formula	space group	theory	bulk modulus K [GPa]
triclinic Li2Mn3Si2O8	No. 1	r²SCAN+U	75